Simulation summary

a (10-14)-plane grain boundary in elemental Ru was studied in r2SCAN (VASP, on a learned potential's structure, coarse mesh), where its specific grain-boundary energy equals 1.88 J/m^2.
Within PET-MAD (a learned potential), the (310) symmetrical tilt boundary (Σ = 5) in iridium is found to have a specific grain-boundary energy of 1.54 J/m^2 and an excess volume of 0.381 Å.
a Σ9(114) CSL boundary in molybdenum in its second atomic arrangement was studied in PET-MAD (a learned potential), where its specific grain-boundary energy equals 2.20 J/m^2 and its excess volume equals -0.00782 Å.
the (310) symmetrical tilt boundary (Σ = 5) in copper was studied in r2SCAN (our DFT code, relaxing), where its specific grain-boundary energy equals 0.961 J/m^2, its excess volume equals 0.295 Å and its specific resistance AR equals 0.1548 fΩ m².
Within PET-MAD (a learned potential), a Σ9(114) grain boundary in Co is found to have a specific grain-boundary energy of 1.12 J/m^2 and an excess volume of 0.0639 Å.
Within PET-MAD (a learned potential), a coincidence site lattice grain boundary in rhodium (Σ = 17, (410) boundary plane) is found to have a specific grain-boundary energy of 1.52 J/m^2 and an excess volume of 0.306 Å.